Computed values

Q: What does r2SCAN meta-GGA give for the (010) surface of V3WRu2 [Cmmm] (12.7 Å film)?
A: The work function φ is 4.81 eV.

Q: What does DFT-LDA give for the (100) surface of RuIr4 [I4/m] (9.0 Å film)?
A: The work function φ is 5.46 eV.

Q: What does mTASK give for a neutral O interstitial in Ag2HgO4 [I41/a] (28-atom cell)?
A: The calculated largest spacing between adjacent energy levels near the Fermi level is 1.161 eV and the calculated energy separation between the highest filled and lowest empty states is 1.161 eV.

Q: What does HSE06 hybrid DFT give for ordered In0.6Al0.4P0.6Sb0.4 [Cm, monoclinic]?
A: The calculated largest spacing between adjacent energy levels near the Fermi level is 0.302 eV and the calculated energy separation between the highest filled and lowest empty states is 0.302 eV.